Compound  Space group  System  Functional  Remark  Result
AgTlTe  Pnma  +1.6% biaxial strain in the (001) plane  PBE0  -  calculated band gap 1.70 eV
Na2N3I  P4/mbm  -  DFT (PBEsol)  -  bulk modulus 25 GPa
Ti2Au2Cu2InAl  P-4m2  -  r2SCAN meta-GGA  -  density of states within about 0.2 eV of the Fermi level 0.452 states/eV per atom
Hf2TaVS4Se4  C2/m  -  DFT-LDA  doubtful: it includes the strain energy of another functional's geometry  formation energy -1.14 eV/atom
Sn3AsO4F3  R3  -  SevenNet-l3i5 (machine-learned potential)  -  bulk modulus 8 GPa
Ca6ZrS8  Fm-3m  -  HSE06 hybrid DFT  -  calculated smallest direct gap 3.103 eV
hcp Ag  P63/mmc  +2.25% shear strain between [11-20] and [0001]  mBEEF  -  density of states within about 0.2 eV of the Fermi level 0.271 states/eV per atom; mean Fermi velocity 14.05 10⁵ m/s; energy relative to the unstrained cell 0.401 meV/atom; shear stress 0.457 GPa
Ca4Pd4ZnHg  C2/m  -  DFT (PBEsol)  -  lowest optical phonon at the zone centre (negative if imaginary) 44.96 cm⁻¹
Zn2HgSe2Te  Cm  -  DFT (PBEsol)  doubtful: it relaxed to a cell whose proportions differ from the given one's by over 8%  formation energy -0.40 eV/atom
ordered Zn0.75Cd0.25O  Pm-3m  -  DFT-LDA  -  density of states within about 0.4 eV of the Fermi level 0.068 states/eV per atom
Zr2TiPt3GeSi2  Imm2  -  r2SCAN meta-GGA  -  static dielectric constant 20.2
TlAlMo2O8  P-3m1  -  r2SCAN meta-GGA  -  lowest optical phonon at the zone centre (negative if imaginary) -27.71 cm⁻¹
SrMg2InSn  I4mm  +3.6% shear strain between [110] and [001]  PET-OMAD-S (machine-learned potential)  without LO-TO splitting  highest zone-center phonon frequency 232 cm-1
Mo2PtNi  Pmmm  -  DFT (PBEsol)  -  volume 13.9 Å³/atom
BiGaO3  R3c  -  evGW@r2SCAN  -  calculated smallest direct gap 4.658 eV
GaAlAsN  P3m1  -  TASK  -  density of states within about 0.2 eV of the Fermi level 0.090 states/eV per atom
L12 PtNi3  Pm-3m  +1.5% biaxial strain in the (001) plane, other dimensions held  DFT (PBEsol)  -  density of states within about 0.2 eV of the Fermi level 1.634 states/eV per atom; mean Fermi velocity 2.543 10⁵ m/s; spin polarisation near the Fermi level -65.79 %; largest spin moment on one atom 0.738 μB; energy relative to the unstrained cell 8.234 meV/atom; mean in-plane stress, positive in tension 7.221 GPa
PbTiS2Se2  P3m1  on the lattice of SnTiS2Se2  r2SCAN+rVV10  -  density of states within about 0.4 eV of the Fermi level 0.261 states/eV per atom
YPd2Al3  P6/mmm  +3% biaxial strain in the (10-10) plane  PET-OMat-S (machine-learned potential)  -  energy relative to the unstrained cell 19.70 meV/atom; mean in-plane stress, positive in tension 5.678 GPa
AlB3N4  Pm  -1.5% uniaxial strain along [001]  r2SCAN+rVV10  -  lattice constant a 4.457 Å; lattice constant b 2.627 Å; lattice constant c 5.130 Å; density 3.216 g/cm³; mean distance to the nearest neighbour 1.539 Å; shortest distance from N to its first shell of neighbours 1.471 Å
tetragonal SnP  -  -  DFT (PBEsol)  -  density of states within about 0.2 eV of the Fermi level 0.248 states/eV per atom; mean Fermi velocity 13.65 10⁵ m/s; shear modulus (Hill average) 40.15 GPa; Young's modulus (Hill average) 100.6 GPa; elastic constant C11 167.3 GPa; elastic constant C12 65.91 GPa
TaMo4  I4/mmm  -  EAM (force field)  -  volume 16.0 Å³/atom
Al4N3P  P-43m  -  DFT (PBEsol)  without LO-TO splitting  highest zone-center phonon frequency 565 cm-1
Mg2NiAu3  R-3m  -  LDA (VWN)  -  density of states within about 0.2 eV of the Fermi level 0.485 states/eV per atom